{"compound": "Zr3CP(1 0 0) surface", "space_group": "Cmcm, no. 63", "system": "film 5.2 angstroms in thickness", "method": "r²SCAN", "density of states within about 0.2 eV of the Fermi energy [states/eV per atom]": 0.728}
{"compound": "CaMgPd", "system": "(100) film, about 14 Å thick, with Cd for the outermost Mg", "method": "r²SCAN", "density of states within about 0.2 eV of the Fermi energy [states/eV per atom]": 0.382}
{"compound": "CoPt", "system": "(10-10) film, about 9 Å thick, with Pd for the outermost Pt", "method": "HSE", "density of states within about 0.2 eV of the Fermi energy [states/eV per atom]": 0.369, "degree of spin polarisation around EF [%]": -31.35, "largest on-site spin moment [μ_B]": 2.258}
{"compound": "HfZrMoZn", "space_group": "P4mm", "system": "(110) surface, 4.8 Å film", "method": "HSE12+SOC", "density of states within about 0.2 eV of the Fermi energy [states/eV per atom]": 0.563}
{"compound": "Sc2Fe2CSn2(0 1 0) surface", "space_group": "C2/m, no. 12", "system": "film 8.4 angstroms in thickness", "method": "r²SCAN", "density of states within about 0.2 eV of the Fermi energy [states/eV per atom]": 0.447, "degree of spin polarisation around EF [%]": -4.17, "largest on-site spin moment [μ_B]": 2.690}
{"compound": "intermetallic Fe4Ni(10-11) surface", "space_group": "R-3m, no. 166", "system": "film 8.4 angstroms in thickness", "method": "GGA-PBEsol", "density of states within about 0.2 eV of the Fermi energy [states/eV per atom]": 1.113, "degree of spin polarisation around EF [%]": -44.89, "largest on-site spin moment [μ_B]": 2.789}
{"compound": "intermetallic Fe3Pt2Ni(1 0 0) surface", "space_group": "C2/m, no. 12", "system": "film 6.4 angstroms in thickness", "method": "HSE", "density of states within about 0.2 eV of the Fermi energy [states/eV per atom]": 0.332, "degree of spin polarisation around EF [%]": -33.31, "largest on-site spin moment [μ_B]": 3.505}
{"compound": "intermetallic ZrPdAg(11-20) surface", "space_group": "P63/mmc, no. 194", "system": "film 9.4 angstroms in thickness", "method": "HSE03", "density of states within about 0.2 eV of the Fermi energy [states/eV per atom]": 0.793}
{"compound": "intermetallic LaPd2Sn2(1 0 0) surface", "space_group": "C2/m, no. 12", "system": "film 8.4 angstroms in thickness", "method": "r²SCAN", "density of states within about 0.2 eV of the Fermi energy [states/eV per atom]": 0.747}
{"compound": "intermetallic Rh2Co4Pt(11-20) surface", "space_group": "R3m, no. 160", "system": "film 6.5 angstroms in thickness", "method": "GGA-PBEsol", "density of states within about 0.2 eV of the Fermi energy [states/eV per atom]": 1.319, "degree of spin polarisation around EF [%]": -31.47, "largest on-site spin moment [μ_B]": 1.977}
{"compound": "intermetallic Fe2Ni7(0001) surface", "space_group": "P-31m, no. 162", "system": "film 18.1 angstroms in thickness", "method": "GGA-PBEsol", "density of states within about 0.2 eV of the Fermi energy [states/eV per atom]": 1.031, "degree of spin polarisation around EF [%]": -67.36, "largest on-site spin moment [μ_B]": 2.641}
{"compound": "intermetallic NiAg2Cu4", "space_group": "I4mm, no. 107", "method": "r2SCAN+rVV10", "density of states within about 0.2 eV of the Fermi energy [states/eV per atom]": 0.345}
{"compound": "CsRu2As2", "space_group": "I4/mmm", "system": "(101) surface, 7.7 Å film", "method": "GGA-PBEsol", "density of states within about 0.2 eV of the Fermi energy [states/eV per atom]": 0.762}
{"compound": "β-bismuth ferrite(0 0 1) surface", "system": "film 10.7 angstroms in thickness", "method": "LDA", "remark": "not the ground state", "density of states within about 0.2 eV of the Fermi energy [states/eV per atom]": 0.559, "degree of spin polarisation around EF [%]": -66.17, "largest on-site spin moment [μ_B]": 2.936}
{"compound": "SrNiCu2", "space_group": "R-3m", "system": "(10-10) surface, 7.1 Å film", "method": "r2SCAN+rVV10", "density of states within about 0.2 eV of the Fermi energy [states/eV per atom]": 0.537}
{"compound": "intermetallic VWFe2(1 1 0) surface", "space_group": "P4/mmm, no. 123", "system": "film 5.8 angstroms in thickness", "method": "r²SCAN", "remark": "doubtful", "density of states within about 0.2 eV of the Fermi energy [states/eV per atom]": 0.882, "degree of spin polarisation around EF [%]": -32.08, "largest on-site spin moment [μ_B]": 2.220}
{"compound": "intermetallic Y5PtZn4", "space_group": "P4/mmm, no. 123", "method": "AM05", "density of states within about 0.2 eV of the Fermi energy [states/eV per atom]": 0.867}
{"compound": "MgScIrNi", "space_group": "F-43m", "system": "(110) surface, 11.0 Å film", "method": "vdW-DF3-opt2", "density of states within about 0.2 eV of the Fermi energy [states/eV per atom]": 0.507}
{"compound": "CoNi4", "space_group": "I4/m", "system": "(101) surface, 8.8 Å film", "method": "r²SCAN", "density of states within about 0.2 eV of the Fermi energy [states/eV per atom]": 1.081, "degree of spin polarisation around EF [%]": -75.41, "largest on-site spin moment [μ_B]": 2.065}
{"compound": "Hf2Zr3C5", "space_group": "C2/m", "system": "(100) surface, 19.0 Å film", "method": "GGA-PBEsol", "density of states within about 0.2 eV of the Fermi energy [states/eV per atom]": 0.321}
{"compound": "intermetallic Nb2Pt", "system": "(101) slab, t ≈ 12 Å, outermost Nb atoms replaced with Hf", "method": "r²SCAN", "density of states within about 0.2 eV of the Fermi energy [states/eV per atom]": 0.996}
{"compound": "intermetallic V2MoPd", "space_group": "P4/mmm, no. 123", "method": "LDA", "density of states within about 0.2 eV of the Fermi energy [states/eV per atom]": 1.179, "mean Fermi speed [10⁵ m/s]": 2.780}
{"compound": "intermetallic Pd5Au", "space_group": "C2/m, no. 12", "method": "HSE", "density of states within about 0.2 eV of the Fermi energy [states/eV per atom]": 1.227}
{"compound": "intermetallic TaW2(0 0 1) surface", "space_group": "C2/m, no. 12", "system": "film 18.2 angstroms in thickness", "method": "GGA-PBEsol", "density of states within about 0.2 eV of the Fermi energy [states/eV per atom]": 0.597}